{"formula": "Sn2GePb5", "sg": "Cmm2", "case": "+3% biaxial strain in the (001) plane", "xc": "PET-OMAD-S (machine-learned potential)", "remark": "without LO-TO splitting", "top zone-centre optical mode [cm-1]": 179}
{"formula": "Al4IrCaSi2", "sg": "P4/mmm, tetragonal", "xc": "PET-OMAD-S (machine-learned potential)", "remark": "without LO-TO splitting", "top zone-centre optical mode [cm-1]": 456}